DFT results

| formula | case | method | remark | result |
|---|---|---|---|---|
| hydroxylated (1̄11) surface of monoclinic HfO₂ with 2.3 terminal and 2.3 bridging OH groups per nm² | C atom (bonded to 2 F and C, and to O of the surface) of intact adsorbed hexafluorobutadiene, surface concentration Γ = 0.76 nm⁻² | r²SCAN+rVV10 | a bond of the surface opens | length of the shortest carbon–fluorine bond 1.35 Å; longest C–F bond 1.41 Å; internuclear distance of the carbon-carbon bond 1.55 Å; C–O bond length to the surface 1.34 Å; z coordinate relative to the highest non-hydrogen atom of the slab without adsorbate 0.6 Å |
| bare Si(100) slab with p(2×2) dimer buckling | C atom (in C2F3O2; bonded to 3 F and C) of reacted CF3COOH (split into C2F3O2 (on Si) and H (on Si)), surface concentration Γ = 0.85 nm⁻² | r²SCAN+rVV10 | other products may be lower | length of the shortest carbon–fluorine bond 1.33 Å; longest C–F bond 1.35 Å; internuclear distance of the carbon-carbon bond 1.52 Å; z coordinate relative to the highest non-hydrogen atom of the slab without adsorbate 2.4 Å |
| non-crystalline SiO₂ carrying 4.1 Si-CH₃ terminations per nm² of surface | C atom (in a molecule with no bond to the surface; bonded to 3 F and C; one of 2 alike) of intact adsorbed hexafluoroacetylacetone (enol), surface concentration Γ = 0.69 nm⁻² | r²SCAN+rVV10 | one small patch, and a learned potential made the glass; at best metastable, as a reacted form is lower | length of the shortest carbon–fluorine bond 1.32 Å; longest C–F bond 1.35 Å; internuclear distance of the carbon-carbon bond 1.54 Å; z coordinate relative to the highest non-hydrogen atom of the slab without adsorbate 0.7 Å |